With r2SCAN + SOC, we obtain for SrCaGe in Pnma an energy separation of the spin-split valence bands of 0.00 meV, a linear-in-k valence-band spin-splitting parameter of 0.00 eV Å, a magnitude of the conduction-band spin splitting of 0.00 meV and a spin-splitting parameter α of the conduction band of 0.00 eV Å.
With r2SCAN + SOC, we obtain for C12H10Cl2HgN2O4 in P-1 an energy separation of the spin-split valence bands of 0.00 meV, a linear-in-k valence-band spin-splitting parameter of 0.00 eV Å, a magnitude of the conduction-band spin splitting of 0.00 meV and a spin-splitting parameter α of the conduction band of 0.00 eV Å.